YTaO₄ in P2₁, +2.4% biaxial strain in the (001) plane, other dimensions held by PET-OMat-S+D3(BJ) (machine-learned potential) -> strain energy E_s 18.70 meV atom⁻¹, average in-plane stress (tensile positive) 9.771 GPa
TiS₂ in P3̄m1, +1.2% biaxial strain in the (0001) plane by r2SCAN+rVV10 -> strain energy E_s 2.709 meV atom⁻¹, average in-plane stress (tensile positive) 2.116 GPa
Cd₅HgSe₃Te₃ in Cm, +1% uniaxial strain along [100], other dimensions held by DFT-PBEsol -> strain energy E_s 0.456 meV atom⁻¹, σ (uniaxial, tension positive) 0.651 GPa
V₄InC₃ in P6₃/mmc, +4.5% biaxial strain in the (0001) plane, other dimensions held by PET-OMAD-S (machine-learned potential) -> strain energy E_s 57.33 meV atom⁻¹, average in-plane stress (tensile positive) 17.54 GPa
ordered Ba₀.₅Sr₀.₅TiO₃ in Amm2, +3% biaxial strain in the (001) plane by rigid-ion Morse (force field) (remark: doubtful) -> strain energy E_s 14.25 meV atom⁻¹, average in-plane stress (tensile positive) 5.882 GPa
FeSi-type RuSi in P2₁3, -1.5% biaxial strain in the (001) plane by DFT (LDA) -> strain energy E_s 6.245 meV atom⁻¹, average in-plane stress (tensile positive) -5.367 GPa
MoWO6 in P4/mmm, +1% biaxial strain in the (001) plane by DFT-r2SCAN -> strain energy E_s 5.574 meV atom⁻¹, average in-plane stress (tensile positive) 6.344 GPa
FeB-type HfSi in Pnma, +3% shear strain between [001] and [010] by SevenNet-l3i5 (machine-learned potential) -> strain energy E_s 2.918 meV atom⁻¹, shear stress τ 1.816 GPa
tetragonal CsPbI₃, -4.5% biaxial strain in the (001) plane, other dimensions held by PET-MAD-S 1.6 (machine-learned potential) -> strain energy E_s 26.64 meV atom⁻¹, average in-plane stress (tensile positive) -2.268 GPa
Ba-122 (BaFe₂As₂), -0.75% biaxial strain in the (110) plane by MACE-MPA-0 (machine-learned potential) -> strain energy E_s 1.013 meV atom⁻¹, average in-plane stress (tensile positive) -1.109 GPa
ordered In₀.₅Ga₀.₂₅Al₀.₂₅N in Cm, +2% uniaxial strain along [100] by PET-OMat-S (machine-learned potential) -> strain energy E_s 3.263 meV atom⁻¹, σ (uniaxial, tension positive) 3.860 GPa
ZrS2, sheet, +1% biaxial strain in its plane by DFT-PBE -> strain energy E_s 2.125 meV atom⁻¹, average in-plane stress σ_2D (+ tensile, − compressive) 0.862 N/m
shandite Ni₃Pb₂S₂, +1% biaxial strain in the (0001) plane by DFT-PBEsol -> strain energy E_s 1.027 meV atom⁻¹, average in-plane stress (tensile positive) 1.132 GPa
MnTiO₃ in R3c, -2.25% biaxial strain in the (0001) plane by rigid-ion Morse (force field) -> strain energy E_s 12.94 meV atom⁻¹, average in-plane stress (tensile positive) -8.746 GPa
CuPt-ordered In₀.₅Al₀.₅P, -4.5% biaxial strain in the (0001) plane, other dimensions held by DFT (LDA) -> strain energy E_s 58.75 meV atom⁻¹, average in-plane stress (tensile positive) -10.14 GPa
Cd5Zn3SSe7 in R3m, -2.4% biaxial strain in the (0001) plane by Stillinger-Weber (force field) -> strain energy E_s 12.12 meV atom⁻¹, average in-plane stress (tensile positive) -3.223 GPa
TiMoAl₆ in P4/mmm, -3.6% biaxial strain in the (001) plane, other dimensions held by PET-OMAD-S (machine-learned potential) -> strain energy E_s 41.20 meV atom⁻¹, average in-plane stress (tensile positive) -13.39 GPa
SnSi₂CGe₂ in P3m1, -1% biaxial strain in the (0001) plane by PET-MAD-S 1.6+D3(BJ) (machine-learned potential) -> strain energy E_s 2.543 meV atom⁻¹, average in-plane stress (tensile positive) -2.164 GPa
HgCdSeTe in Pmm2, -3% biaxial strain in the (010) plane by DFT-r2SCAN -> strain energy E_s 12.71 meV atom⁻¹, average in-plane stress (tensile positive) -2.030 GPa
ordered Cd₀.₅Zn₀.₅O in Cm, -3% biaxial strain in the (001) plane by MACE-MPA-0 (machine-learned potential) -> strain energy E_s 9.847 meV atom⁻¹, average in-plane stress (tensile positive) -3.683 GPa
Pb₃ZrTi₂O₉ in Pmm2, +1.5% uniaxial strain along [100] by MACE-MPA-0 (machine-learned potential) (remark: doubtful: it relaxed to a cell whose proportions differ from the given one's by over 8%) -> strain energy E_s 0.986 meV atom⁻¹, σ (uniaxial, tension positive) 1.357 GPa
K2PdCl4 in P4/mmm, +2.4% biaxial strain in the (100) plane by DFT-r2SCAN -> strain energy E_s 2.652 meV atom⁻¹, average in-plane stress (tensile positive) 0.739 GPa
thiospinel CuTi2S4 in Fd-3m, +2% biaxial strain in the (001) plane by MACE-MPA-0 (machine-learned potential) -> strain energy E_s 5.083 meV atom⁻¹, average in-plane stress (tensile positive) 2.360 GPa
Sn4GeS5Se5 in P3m1, -1% uniaxial strain along [11-20] by PET-OMat-S+D3(BJ) (machine-learned potential) -> strain energy E_s 0.717 meV atom⁻¹, σ (uniaxial, tension positive) -0.970 GPa